Calculated properties

m-ZrO2 (100) slab in vacuum (P21/c, 12 cation layers), bare / r²SCAN+rVV10 (remark: not checked against measurements) / spacing between cation layers 1 and 2 (counted from the surface, mean of both faces) 2.214 Å / spacing between cation layers 2 and 3 (counted from the surface, mean of both faces) 2.808 Å / spacing between cation layers 3 and 4 (counted from the surface, mean of both faces) 2.260 Å / spacing between cation layers 4 and 5 (counted from the surface, mean of both faces) 2.803 Å / spacing between cation layers 5 and 6 (counted from the surface, mean of both faces) 2.262 Å / spacing between cation layers 6 and 7 (counted from the surface, mean of both faces) 2.801 Å
Ti2AlN [P63/mmc], H migration by the interstitial mechanism, at the highest saddle for diffusion within the (001) plane, H next to 1 Al and 2 Ti / DFT (r2SCAN) / Bader charge of H -0.96 e / Bader volume of H 6.8 Å³
Cu [Fm-3m], Co on Cu's site / RPBE + defect scattering theory (remark: the functionals differ widely) / residual resistivity in the dilute limit 5.42 μΩ cm per at.%
amorphous-phase InGaZnO4, Zn atom (bonded to 4 O; 3.91 Å from the defect) at an O vacancy holding two H (charge 0; as two H on metals; the missing O was bonded to 1 Ga and 3 Zn; nearest metals Zn at 1.7 Å, Zn at 1.9 Å, Zn at 2.5 Å, Ga at 3.1 Å and In at 3.4 Å) / LAK on r²SCAN geometries (remark: such values missed their lab check; a learned potential made the glass) / quadrupole coupling C_Q of ⁶⁷Zn -12.6 MHz